Hf substituting for Y (8-fold site) in Y10Ga3As3 [P-62m] (10% Hf) was studied in DFT (PBEsol), where its DOS near EF (about ±0.4 eV) equals 0.803 states/eV per atom. Pb replacing Ag (11-fold site) in La2Ag3Cu2 [C2/m] (site fraction 1/12) was studied in rVV10, where its DOS near EF (about ±0.4 eV) equals 0.615 states/eV per atom. B13C2 [R-3m] was studied in DFT (PBEsol), where its DOS near EF (about ±0.4 eV) equals 0.220 states/eV per atom. Within DFT-LDA, FeCo4Ni4 (001) [I4/mmm] (slab thickness = 6.9 Å) is found to have a vacuum work function of 4.66 eV. CoNiSn4 [R-3m] was studied in PET-OMat-S (machine-learned potential), where its G_VRH equals 31.93 GPa, its Young's modulus (Voigt–Reuss–Hill average) equals 85.02 GPa, its single-crystal elastic constant C11 equals 122.8 GPa, its single-crystal elastic constant C12 equals 60.17 GPa, its single-crystal elastic constant C13 equals 67.51 GPa and its single-crystal elastic constant C33 equals 119.3 GPa. Within r2SCAN meta-GGA, a neutral Ir-on-Mg antisite in Mg2IrCu3 [R-3m] (periodic cell with 24 atoms) is found to have a DOS near EF (about ±0.4 eV) of 0.455 states/eV per atom. P substituting for In in InNbO4 [P2/c] (1 in 4) was studied in HSE06 hybrid DFT, where its theoretical widest DOS gap near the Fermi level EF equals 2.604 eV and its theoretical E_LUMO − E_HOMO equals 2.604 eV. Within HSE06 hybrid DFT, In substituting for Al in γ′-Ni3Al [Pm-3m] (25% In) is found to have a DOS near EF (about ±0.4 eV) of 0.269 states/eV per atom, a degree of spin polarisation around EF of 1.22 %, a total spin magnetic moment of the cell of 4.903 μB and a largest single-site spin moment (m_max) of 0.537 μB. A thin (100)-oriented layer of CaMgGa2Al (about 11 Å thick, with indium in place of the outermost aluminum) was studied in r2SCAN meta-GGA, where its vacuum work function equals 4.04 eV. Within mBEEF, Se replacing P (site 2 of 4) in In6GaP7 [P1] (site fraction 1/14) (remark: doubtful: it includes the strain energy of another functional's geometry) is found to have a substitutional energy of 0.48 eV. Within r2SCAN meta-GGA, Cs4KAu5 [P4/mmm] is found to have an a-axis length of 4.235 angstrom, a c-axis lattice parameter of 20.75 angstrom, a ρ_calc of 6.939 g/cm^3, a mean nearest-neighbour (NN) spacing of 3.538 angstrom and a smallest interatomic separation of 3.081 angstrom. A thin (0001)-oriented layer of Mg3YCu3 (thickness ≈ 9 Å, indices referred to the ordered cell, Li substituted for the outermost Mg) was studied in HSE12s, where its DOS near EF (about ±0.2 eV) equals 0.472 states/eV per atom.